cubic LiMg6O8Sc(210) in Fm-3m; r2SCAN meta-GGA; surface energy 1.72 J/m²
LaGa2 in P6/mmm, (10-12) surface; r2SCAN meta-GGA; surface energy 1.25 J/m²
Zr9Mo4B in P63/mmc, (10-10) surface; r2SCAN meta-GGA; surface energy 2.01 J/m²
tetragonal CrNb4Si3(211) in I4/mcm; r2SCAN meta-GGA; surface energy 2.45 J/m²
orthorhombic N2SnZn(110) in Pna2_1; r2SCAN meta-GGA (remark: may be polar); surface energy 1.60 J/m²
YGe2 in Cmmm, (010) surface; r2SCAN meta-GGA; surface energy 0.58 J/m²
orthorhombic CuHfIr(021) in Cmcm; r2SCAN meta-GGA; surface energy 1.98 J/m²
rhombohedral NiO6PbSr3(21-31) in R-3c; r2SCAN meta-GGA (remark: perhaps lowered by a distortion); surface energy 0.77 J/m²
orthorhombic N2Pb3Sr7(041) in Cmmm; r2SCAN meta-GGA; surface energy 0.67 J/m²
B2 ScRh in Pm-3m, (111) surface; r²SCAN+rVV10; surface energy 2.27 J/m²
tetragonal Co7Ga16Ti6(110) in I4/mmm; r2SCAN meta-GGA; surface energy 1.55 J/m²
monoclinic As2Se6Te(20-1) in C2/m; r²SCAN+D4; surface energy 0.17 J/m²
orthorhombic Al5Sb3Te3(010) in Pmm2; r2SCAN meta-GGA; surface energy 0.60 J/m²
hexagonal Au2BaPd3(21-31) in P6/mmm; r2SCAN meta-GGA; surface energy 1.13 J/m²
tetragonal O10Sn3Sr4(100) in I4/mmm; r2SCAN meta-GGA; surface energy 1.15 J/m²
ScNi in Pm-3m, (110) surface, no spin; r²SCAN+rVV10; surface energy 1.65 J/m²